Computed values

We ran DFT (r2SCAN) on a Zn atom (bonded to 4 O; 2.46 Å from the defect) at interstitial H (charge -1; as a hydroxyl; nearest metals Zn at 2.5 Å, Zn at 2.5 Å, In at 2.7 Å, Ga at 2.7 Å and Zn at 3.2 Å) in amorphous In-Ga-Zn oxide (In:Ga:Zn = 2:1:3) (remark: not checked against measurements; a learned potential made the glass; it may ionize in a larger cell; metals trap two of the electrons, and in HSE06 such forms are almost never as stable as charge +1; without the cell's charged background, about 0.2 eV higher per unit of positive charge; with the core hole its sign may differ) and found that its Zn 1s binding energy shift in the initial-state approximation, relative to the Zn mean in the pristine film is 0.45 eV and its Zn 1s binding energy shift in the initial-state approximation, relative to the same atom without the defect is 0.24 eV.
We ran DFT (r2SCAN) on in-plane diffusion of Fe in the Σ = 7 (321)[-111] symmetric tilt grain boundary of Al (fcc) (remark: this method missed its lab check; metastable, as the host can rebuild around the defect) and found that its change in diffusion activation energy from bulk to boundary (direction of lowest activation energy) is -0.47 eV and its effective boundary activation energy with segregation, Q_gb + E_seg, minus the bulk activation energy (lowest-Q direction) is -1.13 eV.
When the reaction AlH(N(CH3)2)2* → Al(N(CH3)2)2* + H* on Al-terminated NiAl(100) is calculated with rev-vdW-DF2 (remark: this method puts whole depositions too far uphill), the ΔE_r (each adsorbed species calculated separately) is 0.09 eV.
When an added Rh atom in a-La2Si2O7 (charge state q = -1, lowest-energy site per supercell, averaged over supercells) is calculated with DFT (r2SCAN) (remark: a learned potential made the glass), the Rh Bader charge is -0.34 e and the net spin moment is 0.0 μB.
We ran DFT (r2SCAN) on a free-standing 1.51 nm diameter [001] nanowire of NiSi in Pnma (84 atoms per repeat, as Ni42Si42, 300 K, current along the wire) (remark: not checked against measurements; partly reconstructed from the ideal cut) and found that its ballistic Landauer conductance at μ − E_F = -0.2 eV is 5.01 G₀, its ballistic Landauer conductance at μ − E_F = -0.1 eV is 4.76 G₀, its ballistic Landauer conductance at μ − E_F = +0.1 eV is 4.76 G₀ and its ballistic Landauer conductance at μ − E_F = +0.2 eV is 5.25 G₀.
When the gas-phase dissociative electron attachment e⁻ + Sc(NHMe)3 → Sc(NHMe)2⁻ + NHMe is calculated with PBE0-D3(BJ)//ωB97X-D3(BJ) (remark: not checked against measurements), the thermochemical threshold at 0 K is 3.28 eV.
When SiCl3CH3(ads) → CH3(ads) + SiCl3(ads) on C54-TiSi2(131), Si/Ti-terminated, Miller indices referred to axes a < b < c is calculated with optB88-vdW//rev-vdW-DF2 (remark: the same calculation in rev-vdW-DF2 missed its lab check; the path may rise further; only an estimate, as no saddle converged; further bonds break past the saddle), the activation barrier relative to the adsorbed reactant is 0.65 eV and the saddle-point energy with respect to the gaseous reactant is -0.39 eV.
When the reaction N-AlEt2* + NH3 + NH3 → N-AlEt(NH2)* + C2H6 + NH3 (co-reactant's ligand exchange; following N-H* + AlEt3 → N-AlEt2* + C2H6; the grafted Al is bonded to one N and two NH2 of the surface) on β-Si3N4(0001) with 6.0 NH2 and 6.0 NH per nm² (1.50 nm² cell) is calculated with rev-vdW-DF2//r2SCAN+rVV10 (remark: r2SCAN+rVV10 missed its lab check on barriers; other bonds change too), the E_a (from the adsorbed state) is 1.23 eV.
When the band of the rock of SiH3 bonded to Si (2 modes per cell) at the reacting site after the step Si2H6(g) → Si2H5* + H* (at two bonded surface atoms (bare Si and bare Ge)) on Si(110) with adsorbed H covering the rest of the surface (1.3 nm² supercell) is calculated with rev-vdW-DF2 (remark: the product may have lower forms), the intensity-weighted average harmonic wavenumber is 489 1/cm.
When the etch step (*Ge)GeH3 + *Ge-H → *Ge + *Ge + GeH4(g) (GeH4 leaving, with a neighbour's H; once the site has reacted with 2 H2) on Si0.5Ge0.5(100)-(2×1), with one H on each dimer atom (1.22 nm² cell) is calculated with r2SCAN+rVV10 (remark: not checked against measurements; may include the relief of strain in an etched pit; one random arrangement of the alloy), the ΔE_r with products still adsorbed is 1.15 eV.
We ran RPBE//rev-vdW-DF2 on SiH3Cl on the Si-terminated CoSi2(111) surface bearing 3.4 acetylacetonate ligands per nm² (1.49 nm² cell, acac: acetylacetonate) (remark: the same calculation in rev-vdW-DF2 missed its lab check on clean surfaces; the layer has a lower arrangement that the search missed) and found that its ΔE_ads (negative for stable adsorption) is 0.12 eV.
We ran B3LYP-D4/C-PCM on the third transition state in the aqueous cleavage of the Ga-O bond of GaF2(H2O)-OGa(OH)2(H2O) (a cluster model of Ga2O3) by HF with H3O⁺ (3 further explicit waters, etchant at 1 mol/L, its parts already together, a path on which the metal first binds the new group; at this point: Ga-O breaks and H transfer) and found that its r(Ga–O_leaving) is 2.446 Å and its magnitude of the unstable-mode frequency is 499 1/cm.
We ran DFT (r2SCAN) on polar orthorhombic ZrO2 (space group Pca2_1) with 3.12% of the cations replaced by Ge and 3.12% by Sn (fully relaxed at zero stress, one Zr30GeSnO64 special quasirandom structure, uniform switching path that exchanges the polar and spacer layers) (remark: not checked against measurements; the band's highest image may be no saddle) and found that its switching barrier E_b is 23.1 meV per formula unit.
We ran rev-vdW-DF2 on I-precovered Rh(111) (2.5 I per nm²) with adsorbed Rh(CO)2 (1.57 nm² surface supercell) (remark: this method missed its lab check on clean surfaces; a ligand is bound by another atom than usual) and found that its formation energy w.r.t. Rh(s) + CH4(g) + H2O(g) + H2(g) is 2.53 eV.
When an O atom (neighbours Ga at 1.82 Å (which has 4 O), Ga at 1.89 Å (5 O), Ga at 2.04 Å (5 O)) in amorphous oxide of In and Ga in the atomic ratio 1:5 (lower-energy rearrangement of defect-free quenched sample 3, with a broadening of 1 eV, photon energies calibrated to the peak measured for ZnO) is calculated with r2SCAN with a full core hole (remark: such values missed their lab check; a learned potential made the glass), the rising-edge energy at 0.25 Mb in the O K-edge absorption spectrum is 532.75 eV, the O K-edge XAS intensity-weighted average energy (IWAE, 528–548 eV) is 538.81 eV, the O K-edge NEXAFS peak position (1st of 3) is 534.8 eV, the photon energy of O K-edge absorption peak 2 of 3 is 538.5 eV and the position of the 3rd of 3 oxygen K-edge X-ray absorption peaks is 541.4 eV.
We ran one-shot HSE06 on r2SCAN+rVV10 orbitals and geometries on a vacuum-separated HfO2 (211) slab containing 5 cation planes and constructed from the antipolar orthorhombic structure (space group Pbca) (indexed in a 10.0 × 5.2 × 5.0 Å basis, double-sided replacement of oxygen with NH, 4 per side per 89 Å² cell) (remark: not checked against measurements; sensitive to the arrangement of H; the k-mesh can miss a band edge) and found that its electron affinity from the bulk CBM, averaged over both surfaces is 1.30 eV.
We ran PBEsol on r2SCAN geometries on Ta diffusing by the vacancy mechanism in Pd2Si in P-62m (occupying the Pd lattice site, associated with a missing Pd atom) (remark: not checked against measurements; activation energies built on it missed their lab check) and found that its diffusion barrier along [001] is 1.76 eV, its upper bound on the migration barrier for three-dimensional diffusion is 1.91 eV and its maximum saddle-point energy of the dopant-moving jumps, with the lowest dopant–vacancy pair as zero is 1.63 eV.
When O_i near the a-Al2O3/bixbyite In2O3(001) interface (2.7 Å into the amorphous Al2O3 from interface 2, bonded to 1 Al + 1 In + 1 O at charge +2, bonded to 3 Al at charge -2, Fermi level at the VBM of bixbyite In2O3, against O2 molecules) is calculated with hybrid DFT (HSE06) (remark: one site in one model; the defect moves or rebonds away from this site; not converged with the cell's size; its depth differs with its charge; not checked against measurements), the formation energy (q = -2) is 6.34 eV.
We ran hybrid DFT (HSE06) on Ba on the Zr site (BaZr) in monoclinic ZrO2 in P21/c (charge -1, spin 1/2, about C1 symmetry, nucleus: O with 2 Zr at 2.01 to 2.08 Å, 1 O at 2.05 Å and 1 Ba at 2.46 Å, 2.05 Å from the atom with the most spin) (remark: this charge is never the stable one) and found that its ¹⁷O HFC principal value A_ii (lowest in magnitude) is 8.17 MHz, its ¹⁷O HFC principal value A_ii (second largest in magnitude) is 9.89 MHz, its ¹⁷O principal hyperfine coupling constant (largest in magnitude) is -214 MHz and its core contribution to the ¹⁷O Fermi contact term is 64.2 MHz.
We ran hybrid DFT (HSE06) on Cu in an interstitial position complexed with Ge on the Si site (Cu_i–Ge_Si) in α-quartz SiO2 in P3221 (charge 0, spin 1/2, about C1 symmetry, nucleus: O with 1 Si at 1.60 Å and 1 Ge at 1.77 Å, 3.44 Å from the atom with the most spin) (remark: this charge is never the stable one) and found that its ¹⁷O A_iso is -26.3 MHz, its ¹⁷O anisotropic hfi parameter (A∥ − a)/2 is -6.73 MHz, its ¹⁷O quadrupole coupling constant is -6.02 MHz, its EFG asymmetry (V_xx − V_yy)/V_zz is 0.47, its net spin within the atom's Voronoi cell is 0.038 electrons and its N_s↑ − N_s↓ in the atom's PAW sphere is 0.003 electrons.
When Ag on Ge's site in rutile GeO2 in P42/mnm (net spin 0 μB at charge +1 and 1 μB at charge 0, in a metastable form at charge +1) is calculated with DD-r2SCAN + one-dimensional multiphonon theory with HSE06 coupling (remark: other routes probably dominate; such values missed their lab check badly, and real capture can be far faster), the hole capture cross-section σ_p at 300 K via direct multiphonon emission, defect charge q = 0 before capture is 2.1e-22 cm².
When an O atom (bonded to 4 Zn; 3.17 Å from the defect) at an O vacancy holding two H (charge 0; as two H on metals; the missing O was bonded to 1 Ga and 3 Zn; nearest metals Ga at 1.7 Å, Zn at 2.2 Å, Zn at 2.4 Å, Zn at 2.5 Å and Zn at 3.3 Å) in amorphous oxide of Ga and Zn in the atomic ratio 1:2 is calculated with DFT (r2SCAN) (remark: such values missed their lab check; a learned potential made the glass; includes a lasting rearrangement of the glass), the NQCC C_Q for ¹⁷O is -2.01 MHz and the electric-field-gradient (EFG) asymmetry η is 0.34.
We ran RPBE at r2SCAN's lattice on Te on the As site complexed with Be on the Al site (TeAs–BeAl) in zinc-blende AlAs in F-43m (charge 0, C3v symmetry, local vibrational mode: the only one, 2-fold degenerate) and found that its harmonic frequency calculated in the 64-atom host supercell with one k-point is 515 1/cm.
When a Ga atom (bonded to 4 O; 3.93 Å from the defect) at an O vacancy (charge 0; the missing O was bonded to 3 Ga; nearest metals Ga at 1.4 Å, Ga at 1.7 Å, Ga at 2.4 Å, Ga at 3.5 Å and In at 3.6 Å) in a-In–Ga–Zn–O with cation ratio In:Ga:Zn = 1:4:1 is calculated with HSE06 on r2SCAN geometries (remark: such values missed their lab check; a learned potential made the glass), the ⁷¹Ga quadrupole coupling C_Q (eQV_zz/h) is -17.7 MHz.